Relaxed structures from a DFT study of Rh(CH3C(O)CHC(CH2)O)(CO)2 adsorbed on Rh(100)

They can include metastable forms and reference structures, such as a clean host or a free molecule. Learned potentials proposed many of the starting structures, and made any amorphous part.

A slab (C7H6O4Rh126), relaxed in rev-vdW-DF2 with the first 75 atoms held:
143
Lattice="13.4753 0 0 0 13.4753 0 0 0 25" pbc="T T F"
Rh 0 0 6
Rh 2.695 0 6
Rh 5.39 0 6
Rh 8.085 0 6
Rh 10.78 0 6
Rh 0 2.695 6
Rh 2.695 2.695 6
Rh 5.39 2.695 6
Rh 8.085 2.695 6
Rh 10.78 2.695 6
Rh 0 5.39 6
Rh 2.695 5.39 6
Rh 5.39 5.39 6
Rh 8.085 5.39 6
Rh 10.78 5.39 6
Rh 0 8.085 6
Rh 2.695 8.085 6
Rh 5.39 8.085 6
Rh 8.085 8.085 6
Rh 10.78 8.085 6
Rh 0 10.78 6
Rh 2.695 10.78 6
Rh 5.39 10.78 6
Rh 8.085 10.78 6
Rh 10.78 10.78 6
Rh 1.348 1.348 7.906
Rh 4.043 1.348 7.906
Rh 6.738 1.348 7.906
Rh 9.433 1.348 7.906
Rh 12.128 1.348 7.906
Rh 1.348 4.043 7.906
Rh 4.043 4.043 7.906
Rh 6.738 4.043 7.906
Rh 9.433 4.043 7.906
Rh 12.128 4.043 7.906
Rh 1.348 6.738 7.906
Rh 4.043 6.738 7.906
Rh 6.738 6.738 7.906
Rh 9.433 6.738 7.906
Rh 12.128 6.738 7.906
Rh 1.348 9.433 7.906
Rh 4.043 9.433 7.906
Rh 6.738 9.433 7.906
Rh 9.433 9.433 7.906
Rh 12.128 9.433 7.906
Rh 1.348 12.128 7.906
Rh 4.043 12.128 7.906
Rh 6.738 12.128 7.906
Rh 9.433 12.128 7.906
Rh 12.128 12.128 7.906
Rh 0 0 9.811
Rh 2.695 0 9.811
Rh 5.39 0 9.811
Rh 8.085 0 9.811
Rh 10.78 0 9.811
Rh 0 2.695 9.811
Rh 2.695 2.695 9.811
Rh 5.39 2.695 9.811
Rh 8.085 2.695 9.811
Rh 10.78 2.695 9.811
Rh 0 5.39 9.811
Rh 2.695 5.39 9.811
Rh 5.39 5.39 9.811
Rh 8.085 5.39 9.811
Rh 10.78 5.39 9.811
Rh 0 8.085 9.811
Rh 2.695 8.085 9.811
Rh 5.39 8.085 9.811
Rh 8.085 8.085 9.811
Rh 10.78 8.085 9.811
Rh 0 10.78 9.811
Rh 2.695 10.78 9.811
Rh 5.39 10.78 9.811
Rh 8.085 10.78 9.811
Rh 10.78 10.78 9.811
Rh 1.333 1.34 11.708
Rh 4.058 1.336 11.739
Rh 9.432 1.345 11.721
Rh 12.12 1.342 11.718
Rh 6.735 1.364 11.741
Rh 1.358 4.041 11.736
Rh 4.047 4.047 11.731
Rh 6.739 4.047 11.733
Rh 9.44 4.048 11.722
Rh 12.131 4.045 11.721
Rh 6.738 6.737 11.729
Rh 9.436 6.743 11.723
Rh 12.135 6.738 11.729
Rh 1.349 9.426 11.728
Rh 4.043 9.424 11.73
Rh 6.738 9.443 11.724
Rh 9.434 9.437 11.726
Rh 12.129 9.431 11.728
Rh 1.361 12.138 11.75
Rh 4.043 12.123 11.739
Rh 9.426 12.128 11.728
Rh 12.129 12.123 11.727
Rh 1.361 6.719 11.751
Rh 4.043 6.721 11.751
Rh 6.716 12.156 11.762
Rh 13.446 0.001 13.549
Rh 2.657 2.675 13.495
Rh 8.12 2.701 13.543
Rh 13.453 2.693 13.537
Rh 8.111 5.398 13.542
Rh 5.396 8.098 13.546
Rh 8.088 8.092 13.55
Rh 8.107 0.004 13.556
Rh 10.777 0.001 13.555
Rh 5.44 2.723 13.591
Rh 10.785 2.697 13.552
Rh 10.789 5.391 13.554
Rh 13.468 5.387 13.558
Rh 0.004 8.082 13.557
Rh 2.695 8.077 13.561
Rh 10.782 8.083 13.555
Rh 2.693 10.745 13.556
Rh 5.389 10.764 13.558
Rh 8.085 10.78 13.555
Rh 10.778 10.783 13.555
Rh 13.47 10.772 13.555
Rh 2.695 5.342 13.677
Rh 5.422 5.438 13.666
Rh 2.619 13.408 13.695
Rh 5.422 13.452 13.741
Rh 3.863 1.481 15.522
C 5.542 0.186 15.623
O 5.149 3.205 15.655
C 4.734 4.484 15.671
C 2.609 13.387 15.658
C 3.308 4.85 15.757
C 5.742 5.496 15.778
H 6.743 5.159 16.059
H 3.167 5.888 16.091
H 5.451 6.476 16.167
C 2.315 3.956 16.316
O 2.426 2.694 16.439
H 0.192 3.943 16.605
H 0.913 5.591 16.59
O 2.145 12.827 16.584
O 6.012 13.465 16.684
C 1.062 4.548 16.899
H 1.137 4.503 17.999

A slab (C7H6O4Rh126), relaxed in rev-vdW-DF2 with the first 75 atoms held:
143
Lattice="13.4753 0 0 0 13.4753 0 0 0 25" pbc="T T F"
Rh 0 0 6
Rh 2.695 0 6
Rh 5.39 0 6
Rh 8.085 0 6
Rh 10.78 0 6
Rh 0 2.695 6
Rh 2.695 2.695 6
Rh 5.39 2.695 6
Rh 8.085 2.695 6
Rh 10.78 2.695 6
Rh 0 5.39 6
Rh 2.695 5.39 6
Rh 5.39 5.39 6
Rh 8.085 5.39 6
Rh 10.78 5.39 6
Rh 0 8.085 6
Rh 2.695 8.085 6
Rh 5.39 8.085 6
Rh 8.085 8.085 6
Rh 10.78 8.085 6
Rh 0 10.78 6
Rh 2.695 10.78 6
Rh 5.39 10.78 6
Rh 8.085 10.78 6
Rh 10.78 10.78 6
Rh 1.348 1.348 7.906
Rh 4.043 1.348 7.906
Rh 6.738 1.348 7.906
Rh 9.433 1.348 7.906
Rh 12.128 1.348 7.906
Rh 1.348 4.043 7.906
Rh 4.043 4.043 7.906
Rh 6.738 4.043 7.906
Rh 9.433 4.043 7.906
Rh 12.128 4.043 7.906
Rh 1.348 6.738 7.906
Rh 4.043 6.738 7.906
Rh 6.738 6.738 7.906
Rh 9.433 6.738 7.906
Rh 12.128 6.738 7.906
Rh 1.348 9.433 7.906
Rh 4.043 9.433 7.906
Rh 6.738 9.433 7.906
Rh 9.433 9.433 7.906
Rh 12.128 9.433 7.906
Rh 1.348 12.128 7.906
Rh 4.043 12.128 7.906
Rh 6.738 12.128 7.906
Rh 9.433 12.128 7.906
Rh 12.128 12.128 7.906
Rh 0 0 9.811
Rh 2.695 0 9.811
Rh 5.39 0 9.811
Rh 8.085 0 9.811
Rh 10.78 0 9.811
Rh 0 2.695 9.811
Rh 2.695 2.695 9.811
Rh 5.39 2.695 9.811
Rh 8.085 2.695 9.811
Rh 10.78 2.695 9.811
Rh 0 5.39 9.811
Rh 2.695 5.39 9.811
Rh 5.39 5.39 9.811
Rh 8.085 5.39 9.811
Rh 10.78 5.39 9.811
Rh 0 8.085 9.811
Rh 2.695 8.085 9.811
Rh 5.39 8.085 9.811
Rh 8.085 8.085 9.811
Rh 10.78 8.085 9.811
Rh 0 10.78 9.811
Rh 2.695 10.78 9.811
Rh 5.39 10.78 9.811
Rh 8.085 10.78 9.811
Rh 10.78 10.78 9.811
Rh 1.338 1.347 11.722
Rh 4.037 1.346 11.734
Rh 9.448 1.35 11.731
Rh 12.11 1.36 11.748
Rh 1.358 4.045 11.721
Rh 6.745 4.043 11.726
Rh 9.435 4.044 11.729
Rh 12.128 4.043 11.73
Rh 1.35 6.74 11.725
Rh 4.039 6.734 11.726
Rh 6.732 6.74 11.715
Rh 9.44 6.737 11.72
Rh 12.13 6.732 11.729
Rh 1.345 9.434 11.727
Rh 4.036 9.435 11.726
Rh 6.73 9.425 11.714
Rh 9.437 9.427 11.715
Rh 12.129 9.437 11.726
Rh 1.34 12.13 11.728
Rh 6.737 12.117 11.719
Rh 9.432 12.131 11.732
Rh 6.741 1.343 11.761
Rh 4.066 4.022 11.756
Rh 4.056 12.146 11.755
Rh 12.106 12.15 11.753
Rh 0.023 2.699 13.542
Rh 0.015 5.39 13.549
Rh 8.078 5.426 13.53
Rh 8.087 8.081 13.548
Rh 8.077 10.73 13.531
Rh 2.658 0.002 13.555
Rh 13.467 0.003 13.56
Rh 2.672 2.694 13.555
Rh 8.087 2.75 13.564
Rh 2.695 5.392 13.554
Rh 5.389 5.417 13.552
Rh 10.791 5.42 13.571
Rh 2.696 8.085 13.555
Rh 5.392 8.083 13.554
Rh 10.78 8.084 13.552
Rh 13.472 8.087 13.554
Rh 5.385 10.749 13.55
Rh 2.685 10.778 13.553
Rh 10.778 10.755 13.554
Rh 13.471 10.787 13.555
Rh 8.088 13.404 13.557
Rh 5.345 2.747 13.712
Rh 10.824 2.717 13.677
Rh 5.323 13.411 13.708
Rh 10.761 13.442 13.726
Rh 6.854 1.304 15.506
C 9.886 2.477 15.628
O 8.556 2.699 15.623
O 8.457 13.259 15.599
C 10.489 1.146 15.707
C 5.484 2.792 15.653
C 10.755 3.629 15.658
C 5.402 13.378 15.652
C 9.8 13.361 15.756
H 10.257 4.589 15.851
H 11.499 1.14 16.124
H 11.747 3.529 16.104
H 10.091 11.25 16.074
C 10.387 12.211 16.534
O 5.126 3.326 16.642
H 11.482 12.263 16.581
O 4.982 12.879 16.634
H 9.977 12.223 17.56

A slab (C7H6O4Rh126), relaxed in rev-vdW-DF2 with the first 75 atoms held:
143
Lattice="13.4753 0 0 0 13.4753 0 0 0 25" pbc="T T F"
Rh 0 0 6
Rh 2.695 0 6
Rh 5.39 0 6
Rh 8.085 0 6
Rh 10.78 0 6
Rh 0 2.695 6
Rh 2.695 2.695 6
Rh 5.39 2.695 6
Rh 8.085 2.695 6
Rh 10.78 2.695 6
Rh 0 5.39 6
Rh 2.695 5.39 6
Rh 5.39 5.39 6
Rh 8.085 5.39 6
Rh 10.78 5.39 6
Rh 0 8.085 6
Rh 2.695 8.085 6
Rh 5.39 8.085 6
Rh 8.085 8.085 6
Rh 10.78 8.085 6
Rh 0 10.78 6
Rh 2.695 10.78 6
Rh 5.39 10.78 6
Rh 8.085 10.78 6
Rh 10.78 10.78 6
Rh 1.348 1.348 7.906
Rh 4.043 1.348 7.906
Rh 6.738 1.348 7.906
Rh 9.433 1.348 7.906
Rh 12.128 1.348 7.906
Rh 1.348 4.043 7.906
Rh 4.043 4.043 7.906
Rh 6.738 4.043 7.906
Rh 9.433 4.043 7.906
Rh 12.128 4.043 7.906
Rh 1.348 6.738 7.906
Rh 4.043 6.738 7.906
Rh 6.738 6.738 7.906
Rh 9.433 6.738 7.906
Rh 12.128 6.738 7.906
Rh 1.348 9.433 7.906
Rh 4.043 9.433 7.906
Rh 6.738 9.433 7.906
Rh 9.433 9.433 7.906
Rh 12.128 9.433 7.906
Rh 1.348 12.128 7.906
Rh 4.043 12.128 7.906
Rh 6.738 12.128 7.906
Rh 9.433 12.128 7.906
Rh 12.128 12.128 7.906
Rh 0 0 9.811
Rh 2.695 0 9.811
Rh 5.39 0 9.811
Rh 8.085 0 9.811
Rh 10.78 0 9.811
Rh 0 2.695 9.811
Rh 2.695 2.695 9.811
Rh 5.39 2.695 9.811
Rh 8.085 2.695 9.811
Rh 10.78 2.695 9.811
Rh 0 5.39 9.811
Rh 2.695 5.39 9.811
Rh 5.39 5.39 9.811
Rh 8.085 5.39 9.811
Rh 10.78 5.39 9.811
Rh 0 8.085 9.811
Rh 2.695 8.085 9.811
Rh 5.39 8.085 9.811
Rh 8.085 8.085 9.811
Rh 10.78 8.085 9.811
Rh 0 10.78 9.811
Rh 2.695 10.78 9.811
Rh 5.39 10.78 9.811
Rh 8.085 10.78 9.811
Rh 10.78 10.78 9.811
Rh 1.345 1.343 11.729
Rh 4.039 1.349 11.721
Rh 6.738 1.35 11.73
Rh 12.123 1.348 11.729
Rh 1.348 4.044 11.724
Rh 4.042 4.046 11.724
Rh 6.743 4.037 11.735
Rh 12.122 4.034 11.734
Rh 1.349 6.74 11.726
Rh 4.042 6.739 11.727
Rh 6.737 6.738 11.723
Rh 9.434 6.736 11.725
Rh 12.129 6.738 11.725
Rh 1.334 9.445 11.75
Rh 4.039 9.431 11.726
Rh 6.739 9.434 11.723
Rh 9.449 9.442 11.749
Rh 12.132 9.435 11.744
Rh 1.353 12.127 11.724
Rh 4.044 12.125 11.721
Rh 6.75 12.141 11.738
Rh 9.424 12.121 11.72
Rh 12.111 12.131 11.741
Rh 9.441 1.344 11.754
Rh 9.436 4.03 11.754
Rh 0.025 0.019 13.547
Rh 0.024 2.699 13.546
Rh 5.367 2.698 13.546
Rh 8.083 5.403 13.549
Rh 10.787 5.398 13.549
Rh 8.057 10.766 13.546
Rh 5.374 13.472 13.547
Rh 2.704 0.009 13.552
Rh 2.696 2.698 13.555
Rh 8.04 2.726 13.629
Rh 0.001 5.386 13.554
Rh 2.693 5.387 13.555
Rh 5.388 5.394 13.553
Rh 0.004 8.058 13.555
Rh 2.7 8.08 13.554
Rh 5.393 8.088 13.553
Rh 8.082 8.079 13.554
Rh 10.779 8.057 13.556
Rh 2.724 10.783 13.55
Rh 5.389 10.778 13.554
Rh 8.01 13.45 13.609
Rh 10.803 13.471 13.588
Rh 10.822 2.719 13.656
Rh 0.054 10.743 13.687
Rh 10.736 10.734 13.694
O 9.353 0.425 15.205
C 9.34 1.723 15.524
Rh 12.177 12.245 15.53
C 0.18 10.856 15.604
C 10.62 10.872 15.604
C 8.078 2.387 15.718
C 10.6 2.413 15.784
H 7.238 1.733 15.974
H 10.478 3.445 16.139
C 11.778 1.772 16.342
H 8.101 3.342 16.251
O 11.899 0.524 16.538
H 12.782 3.693 16.543
H 0.379 2.251 16.579
O 0.669 10.498 16.616
O 10.156 10.571 16.643
C 12.875 2.652 16.88
H 12.836 2.621 17.982

A slab (C7H6O4Rh126), relaxed in rev-vdW-DF2 with the first 75 atoms held:
143
Lattice="13.4753 0 0 0 13.4753 0 0 0 25" pbc="T T F"
Rh 0 0 6
Rh 2.695 0 6
Rh 5.39 0 6
Rh 8.085 0 6
Rh 10.78 0 6
Rh 0 2.695 6
Rh 2.695 2.695 6
Rh 5.39 2.695 6
Rh 8.085 2.695 6
Rh 10.78 2.695 6
Rh 0 5.39 6
Rh 2.695 5.39 6
Rh 5.39 5.39 6
Rh 8.085 5.39 6
Rh 10.78 5.39 6
Rh 0 8.085 6
Rh 2.695 8.085 6
Rh 5.39 8.085 6
Rh 8.085 8.085 6
Rh 10.78 8.085 6
Rh 0 10.78 6
Rh 2.695 10.78 6
Rh 5.39 10.78 6
Rh 8.085 10.78 6
Rh 10.78 10.78 6
Rh 1.348 1.348 7.906
Rh 4.043 1.348 7.906
Rh 6.738 1.348 7.906
Rh 9.433 1.348 7.906
Rh 12.128 1.348 7.906
Rh 1.348 4.043 7.906
Rh 4.043 4.043 7.906
Rh 6.738 4.043 7.906
Rh 9.433 4.043 7.906
Rh 12.128 4.043 7.906
Rh 1.348 6.738 7.906
Rh 4.043 6.738 7.906
Rh 6.738 6.738 7.906
Rh 9.433 6.738 7.906
Rh 12.128 6.738 7.906
Rh 1.348 9.433 7.906
Rh 4.043 9.433 7.906
Rh 6.738 9.433 7.906
Rh 9.433 9.433 7.906
Rh 12.128 9.433 7.906
Rh 1.348 12.128 7.906
Rh 4.043 12.128 7.906
Rh 6.738 12.128 7.906
Rh 9.433 12.128 7.906
Rh 12.128 12.128 7.906
Rh 0 0 9.811
Rh 2.695 0 9.811
Rh 5.39 0 9.811
Rh 8.085 0 9.811
Rh 10.78 0 9.811
Rh 0 2.695 9.811
Rh 2.695 2.695 9.811
Rh 5.39 2.695 9.811
Rh 8.085 2.695 9.811
Rh 10.78 2.695 9.811
Rh 0 5.39 9.811
Rh 2.695 5.39 9.811
Rh 5.39 5.39 9.811
Rh 8.085 5.39 9.811
Rh 10.78 5.39 9.811
Rh 0 8.085 9.811
Rh 2.695 8.085 9.811
Rh 5.39 8.085 9.811
Rh 8.085 8.085 9.811
Rh 10.78 8.085 9.811
Rh 0 10.78 9.811
Rh 2.695 10.78 9.811
Rh 5.39 10.78 9.811
Rh 8.085 10.78 9.811
Rh 10.78 10.78 9.811
Rh 1.35 1.344 11.721
Rh 4.043 1.34 11.729
Rh 6.736 1.347 11.728
Rh 9.428 1.347 11.727
Rh 12.122 1.355 11.718
Rh 1.353 4.035 11.722
Rh 4.048 4.039 11.723
Rh 6.742 4.041 11.726
Rh 9.433 4.05 11.728
Rh 12.125 4.043 11.721
Rh 1.352 6.736 11.732
Rh 4.042 6.737 11.728
Rh 6.748 6.737 11.724
Rh 12.144 6.741 11.741
Rh 1.352 9.428 11.731
Rh 6.729 9.432 11.73
Rh 9.428 9.433 11.739
Rh 12.116 9.417 11.739
Rh 1.346 12.117 11.736
Rh 6.731 12.126 11.728
Rh 9.443 12.114 11.75
Rh 12.121 12.142 11.708
Rh 9.461 6.76 11.762
Rh 4.026 9.432 11.751
Rh 4.024 12.114 11.751
Rh 10.781 0.03 13.549
Rh 13.474 0.022 13.537
Rh 0.006 5.355 13.543
Rh 2.703 5.364 13.542
Rh 5.397 5.388 13.55
Rh 5.403 8.08 13.546
Rh 13.456 10.819 13.495
Rh 2.692 0.007 13.558
Rh 8.077 0.005 13.555
Rh 0.001 2.69 13.552
Rh 2.696 2.686 13.554
Rh 5.388 2.693 13.555
Rh 8.088 2.697 13.555
Rh 10.782 2.698 13.555
Rh 8.085 5.39 13.555
Rh 10.785 5.368 13.556
Rh 0.027 8.035 13.591
Rh 8.069 8.087 13.558
Rh 5.382 10.78 13.561
Rh 8.05 10.782 13.556
Rh 5.388 13.471 13.557
Rh 2.743 8.052 13.666
Rh 10.757 8.053 13.741
Rh 2.647 10.78 13.677
Rh 10.714 10.857 13.696
Rh 12.264 9.611 15.521
C 10.963 7.936 15.624
O 0.509 8.321 15.654
C 1.789 8.733 15.67
C 10.699 10.871 15.658
C 2.799 7.722 15.777
C 2.159 10.157 15.756
H 2.458 6.721 16.056
H 3.197 10.296 16.091
H 3.779 8.009 16.168
C 1.267 11.153 16.314
O 0.005 11.046 16.435
O 10.145 11.34 16.586
H 2.908 12.547 16.597
H 1.264 13.276 16.594
O 10.764 7.468 16.685
C 1.862 12.405 16.898
H 1.807 12.335 17.997
